Relaxed structures from a DFT study of the reaction Ga(C2H5)3(g) → Ga(C2H5)2* + C2H5* (dissociative adsorption; Ga(C2H5)2 goes to the P atom and C2H5 to the Ga atom) at the two atoms of one dimer (bare Ga and bare P) on clean GaP(001)-2×4 with mixed dimers

They can include metastable forms and reference structures, such as a clean host or a free molecule. Learned potentials proposed many of the starting structures, and made any amorphous part.

A slab (C6Ga51H39P50), relaxed in r2SCAN+rVV10 with the first 56 atoms held:
146
Lattice="15.3776 0 0 0 15.3776 0 0 0 27.5" pbc="T T F"
H 0.835 0 6
H 3.01 0 6
H 6.854 0 6
H 8.524 0 6
H 10.698 0 6
H 14.543 0 6
H 3.01 3.844 6
H 4.679 3.844 6
H 6.854 3.844 6
H 10.698 3.844 6
H 12.368 3.844 6
H 14.543 3.844 6
H 0.835 7.689 6
H 3.01 7.689 6
H 6.854 7.689 6
H 8.524 7.689 6
H 10.698 7.689 6
H 14.543 7.689 6
H 3.01 11.533 6
H 4.679 11.533 6
H 6.854 11.533 6
H 10.698 11.533 6
H 12.368 11.533 6
H 14.543 11.533 6
P 1.922 0 6.929
P 5.767 0 6.929
P 9.611 0 6.929
P 13.455 0 6.929
P 1.922 3.844 6.929
P 5.767 3.844 6.929
P 9.611 3.844 6.929
P 13.455 3.844 6.929
P 1.922 7.689 6.929
P 5.767 7.689 6.929
P 9.611 7.689 6.929
P 13.455 7.689 6.929
P 1.922 11.533 6.929
P 5.767 11.533 6.929
P 9.611 11.533 6.929
P 13.455 11.533 6.929
Ga 1.922 1.922 8.288
Ga 5.767 1.922 8.288
Ga 9.611 1.922 8.288
Ga 13.455 1.922 8.288
Ga 1.922 5.767 8.288
Ga 5.767 5.767 8.288
Ga 9.611 5.767 8.288
Ga 13.455 5.767 8.288
Ga 1.922 9.611 8.288
Ga 5.767 9.611 8.288
Ga 9.611 9.611 8.288
Ga 13.455 9.611 8.288
Ga 1.922 13.455 8.288
Ga 5.767 13.455 8.288
Ga 9.611 13.455 8.288
Ga 13.455 13.455 8.288
P 3.849 1.909 9.616
P 11.563 1.911 9.614
P 7.705 1.977 9.625
P 7.705 5.724 9.602
P 3.85 5.768 9.627
P 11.561 5.772 9.627
P 3.849 9.598 9.618
P 11.561 9.596 9.619
P 7.706 9.663 9.626
P 7.704 13.412 9.6
P 3.849 13.464 9.625
P 11.562 13.468 9.625
P 0.021 1.956 9.731
P 0.021 5.736 9.741
P 0.021 9.645 9.731
P 0.021 13.426 9.741
Ga 3.907 7.688 10.947
Ga 7.735 7.681 10.888
Ga 7.733 15.371 10.885
Ga 3.904 0.005 10.952
Ga 11.661 0.011 10.953
Ga 3.912 3.827 10.993
Ga 11.529 3.83 10.988
Ga 7.764 3.869 11.028
Ga 11.653 7.69 10.954
Ga 3.911 11.525 10.985
Ga 11.529 11.526 10.98
Ga 7.764 11.556 11.023
Ga 0.043 0.008 11.125
Ga 0.04 7.697 11.121
Ga 0.08 3.839 11.198
Ga 0.081 11.529 11.194
P 5.834 7.639 12.224
P 9.677 7.643 12.187
P 5.833 15.33 12.224
P 9.682 15.344 12.174
P 5.855 3.866 12.371
P 9.63 3.871 12.406
P 5.852 11.57 12.36
P 9.632 11.576 12.395
P 2.06 0.034 12.51
P 13.396 3.813 12.527
P 2.058 7.716 12.506
P 13.397 11.513 12.523
P 13.456 0.036 12.554
P 2.087 3.812 12.577
P 13.455 7.715 12.555
P 2.086 11.513 12.574
Ga 3.114 5.789 13.409
Ga 12.383 5.779 13.414
Ga 3.126 13.491 13.414
Ga 12.375 13.482 13.408
Ga 3.259 1.89 13.545
Ga 12.239 1.902 13.544
Ga 3.225 9.585 13.514
Ga 12.272 9.597 13.516
Ga 5.946 1.842 13.619
Ga 9.549 1.829 13.614
Ga 5.862 9.548 13.593
Ga 9.638 9.536 13.589
Ga 5.621 5.811 13.793
Ga 9.872 5.832 13.792
Ga 5.638 13.504 13.802
Ga 9.862 13.544 13.776
Ga 7.742 6.7 14.776
Ga 7.747 14.452 14.764
P 7.751 9.084 14.986
P 7.749 1.433 15.13
H 8.436 12.345 16.331
H 10.318 8.1 16.41
H 6.049 11.44 16.691
H 7.798 6.56 16.932
H 7.362 13.534 17.11
H 10.087 10.514 17.244
C 7.837 12.54 17.226
H 5.676 8.083 17.411
Ga 7.713 9.628 17.436
C 10.466 8.399 17.455
C 6.827 11.423 17.464
H 11.547 8.522 17.597
C 9.679 9.661 17.8
C 7.261 6.698 17.899
H 6.569 5.854 17.972
C 6.597 8.062 18.004
H 10.158 7.549 18.068
H 8.547 12.638 18.051
H 6.311 11.574 18.418
H 8.043 6.561 18.649
H 9.822 9.909 18.859
H 6.286 8.227 19.042

A slab (C6Ga51H39P50), relaxed in r2SCAN+rVV10 with the first 56 atoms held:
146
Lattice="15.3776 0 0 0 15.3776 0 0 0 27.5" pbc="T T F"
H 0.835 0 6
H 3.01 0 6
H 6.854 0 6
H 8.524 0 6
H 10.698 0 6
H 14.543 0 6
H 3.01 3.844 6
H 4.679 3.844 6
H 6.854 3.844 6
H 10.698 3.844 6
H 12.368 3.844 6
H 14.543 3.844 6
H 0.835 7.689 6
H 3.01 7.689 6
H 6.854 7.689 6
H 8.524 7.689 6
H 10.698 7.689 6
H 14.543 7.689 6
H 3.01 11.533 6
H 4.679 11.533 6
H 6.854 11.533 6
H 10.698 11.533 6
H 12.368 11.533 6
H 14.543 11.533 6
P 1.922 0 6.929
P 5.767 0 6.929
P 9.611 0 6.929
P 13.455 0 6.929
P 1.922 3.844 6.929
P 5.767 3.844 6.929
P 9.611 3.844 6.929
P 13.455 3.844 6.929
P 1.922 7.689 6.929
P 5.767 7.689 6.929
P 9.611 7.689 6.929
P 13.455 7.689 6.929
P 1.922 11.533 6.929
P 5.767 11.533 6.929
P 9.611 11.533 6.929
P 13.455 11.533 6.929
Ga 1.922 1.922 8.288
Ga 5.767 1.922 8.288
Ga 9.611 1.922 8.288
Ga 13.455 1.922 8.288
Ga 1.922 5.767 8.288
Ga 5.767 5.767 8.288
Ga 9.611 5.767 8.288
Ga 13.455 5.767 8.288
Ga 1.922 9.611 8.288
Ga 5.767 9.611 8.288
Ga 9.611 9.611 8.288
Ga 13.455 9.611 8.288
Ga 1.922 13.455 8.288
Ga 5.767 13.455 8.288
Ga 9.611 13.455 8.288
Ga 13.455 13.455 8.288
P 3.849 1.915 9.617
P 11.561 1.908 9.618
P 7.706 1.979 9.627
P 7.704 5.719 9.601
P 3.851 5.768 9.629
P 11.562 5.766 9.627
P 3.849 9.598 9.619
P 11.562 9.595 9.618
P 7.705 9.664 9.624
P 7.704 13.416 9.598
P 3.848 13.468 9.622
P 11.563 13.47 9.623
P 0.021 1.956 9.732
P 0.022 5.735 9.741
P 0.021 9.645 9.73
P 0.02 13.426 9.74
Ga 3.898 0.01 10.949
Ga 7.733 7.678 10.88
Ga 11.658 7.684 10.949
Ga 7.734 15.372 10.887
Ga 11.656 0.007 10.958
Ga 3.916 3.83 11.001
Ga 11.527 3.826 10.994
Ga 7.765 3.868 11.034
Ga 3.909 7.688 10.95
Ga 3.906 11.529 10.98
Ga 11.534 11.528 10.975
Ga 7.763 11.56 11.018
Ga 0.041 0.008 11.126
Ga 0.043 7.696 11.118
Ga 0.082 3.839 11.199
Ga 0.077 11.53 11.193
P 5.84 7.645 12.228
P 9.677 7.634 12.172
P 5.829 15.339 12.218
P 9.678 15.335 12.186
P 5.849 11.58 12.348
P 5.86 3.87 12.385
P 9.628 3.867 12.419
P 9.635 11.581 12.382
P 2.057 0.037 12.509
P 13.397 3.808 12.53
P 2.059 7.718 12.507
P 13.397 11.509 12.525
P 13.454 0.033 12.557
P 2.089 3.814 12.582
P 13.459 7.715 12.552
P 2.083 11.516 12.571
Ga 3.117 5.793 13.414
Ga 12.393 5.779 13.407
Ga 3.122 13.493 13.409
Ga 12.376 13.477 13.41
Ga 3.222 9.591 13.51
Ga 12.259 9.592 13.509
Ga 5.949 1.838 13.629
Ga 9.546 1.82 13.625
Ga 3.259 1.89 13.552
Ga 12.238 1.898 13.553
Ga 9.631 9.536 13.552
Ga 5.855 9.565 13.584
Ga 5.628 5.821 13.807
Ga 9.885 5.84 13.791
Ga 5.633 13.513 13.786
Ga 9.866 13.527 13.791
Ga 7.759 6.739 14.776
Ga 7.742 14.421 14.767
P 7.754 9.123 14.962
P 7.749 1.407 15.139
H 10.603 10.7 16.429
H 6.52 11.922 16.536
H 8.149 12.592 16.61
H 10.545 9.001 16.863
C 7.432 11.944 17.142
H 7.393 6.994 17.156
C 10.225 9.999 17.185
Ga 8.225 10.099 17.206
H 8.802 7.189 18.201
C 7.718 7.329 18.158
H 6.233 8.891 18.335
C 7.319 8.778 18.405
C 7.13 12.502 18.534
H 6.672 13.496 18.505
C 10.83 10.328 18.552
H 11.924 10.272 18.557
H 7.264 6.622 18.859
H 10.56 11.336 18.877
H 6.442 11.848 19.076
H 8.035 12.583 19.14
H 10.47 9.639 19.321
H 7.586 9.054 19.433

A slab (C6Ga51H39P50), relaxed in r2SCAN+rVV10 with the first 56 atoms held:
146
Lattice="15.3776 0 0 0 15.3776 0 0 0 27.5" pbc="T T F"
H 0.835 0 6
H 3.01 0 6
H 6.854 0 6
H 8.524 0 6
H 10.698 0 6
H 14.543 0 6
H 3.01 3.844 6
H 4.679 3.844 6
H 6.854 3.844 6
H 10.698 3.844 6
H 12.368 3.844 6
H 14.543 3.844 6
H 0.835 7.689 6
H 3.01 7.689 6
H 6.854 7.689 6
H 8.524 7.689 6
H 10.698 7.689 6
H 14.543 7.689 6
H 3.01 11.533 6
H 4.679 11.533 6
H 6.854 11.533 6
H 10.698 11.533 6
H 12.368 11.533 6
H 14.543 11.533 6
P 1.922 0 6.929
P 5.767 0 6.929
P 9.611 0 6.929
P 13.455 0 6.929
P 1.922 3.844 6.929
P 5.767 3.844 6.929
P 9.611 3.844 6.929
P 13.455 3.844 6.929
P 1.922 7.689 6.929
P 5.767 7.689 6.929
P 9.611 7.689 6.929
P 13.455 7.689 6.929
P 1.922 11.533 6.929
P 5.767 11.533 6.929
P 9.611 11.533 6.929
P 13.455 11.533 6.929
Ga 1.922 1.922 8.288
Ga 5.767 1.922 8.288
Ga 9.611 1.922 8.288
Ga 13.455 1.922 8.288
Ga 1.922 5.767 8.288
Ga 5.767 5.767 8.288
Ga 9.611 5.767 8.288
Ga 13.455 5.767 8.288
Ga 1.922 9.611 8.288
Ga 5.767 9.611 8.288
Ga 9.611 9.611 8.288
Ga 13.455 9.611 8.288
Ga 1.922 13.455 8.288
Ga 5.767 13.455 8.288
Ga 9.611 13.455 8.288
Ga 13.455 13.455 8.288
P 3.849 1.909 9.618
P 11.562 1.91 9.616
P 7.705 1.978 9.626
P 7.705 5.723 9.601
P 3.849 5.767 9.624
P 11.561 5.773 9.626
P 3.849 9.599 9.619
P 11.561 9.597 9.619
P 7.706 9.665 9.627
P 7.705 13.413 9.6
P 3.849 13.464 9.624
P 11.562 13.469 9.624
P 0.021 1.956 9.731
P 0.021 5.735 9.74
P 0.021 9.645 9.731
P 0.021 13.426 9.74
Ga 3.904 7.686 10.946
Ga 7.736 7.68 10.887
Ga 7.734 15.372 10.886
Ga 3.905 0.003 10.953
Ga 11.659 0.009 10.955
Ga 3.911 3.828 10.993
Ga 11.53 3.831 10.987
Ga 7.764 3.87 11.028
Ga 11.651 7.69 10.955
Ga 3.909 11.527 10.986
Ga 11.529 11.528 10.979
Ga 7.764 11.559 11.025
Ga 0.044 0.008 11.125
Ga 0.042 7.696 11.12
Ga 0.081 3.839 11.197
Ga 0.083 11.529 11.194
P 5.834 7.63 12.217
P 9.676 7.642 12.19
P 5.836 15.331 12.227
P 9.681 15.341 12.18
P 5.854 3.872 12.37
P 9.631 3.875 12.404
P 5.851 11.577 12.359
P 9.634 11.579 12.397
P 2.06 0.034 12.51
P 13.397 3.814 12.526
P 2.056 7.715 12.506
P 13.398 11.513 12.522
P 13.456 0.036 12.554
P 2.087 3.814 12.577
P 13.456 7.715 12.553
P 2.086 11.511 12.576
Ga 3.116 5.791 13.412
Ga 12.381 5.779 13.413
Ga 3.119 13.489 13.415
Ga 12.381 13.483 13.41
Ga 3.257 1.893 13.543
Ga 12.241 1.905 13.543
Ga 3.232 9.582 13.513
Ga 12.277 9.597 13.513
Ga 5.941 1.848 13.615
Ga 9.554 1.834 13.609
Ga 5.862 9.546 13.571
Ga 9.642 9.539 13.587
Ga 5.626 5.813 13.8
Ga 9.87 5.833 13.797
Ga 5.627 13.506 13.811
Ga 9.871 13.537 13.792
Ga 7.751 14.47 14.735
Ga 7.747 6.7 14.806
P 7.747 9.092 14.962
P 7.75 1.439 15.118
H 5.408 11.196 16.006
H 9.241 11.497 16.284
H 4.924 8.772 16.707
H 3.9 11.066 16.907
H 7.778 12.25 16.887
H 7.281 6.66 16.997
C 4.985 10.922 16.981
C 8.732 11.81 17.201
H 8.94 7.143 17.413
Ga 7.352 9.186 17.429
C 5.378 9.504 17.388
H 9.332 12.612 17.646
C 7.891 7.264 17.709
H 5.36 11.66 17.696
C 8.519 10.63 18.151
H 4.972 9.277 18.381
H 9.488 10.206 18.434
C 7.67 6.69 19.108
H 8.061 10.984 19.082
H 7.955 5.637 19.191
H 6.623 6.773 19.409
H 8.262 7.245 19.841
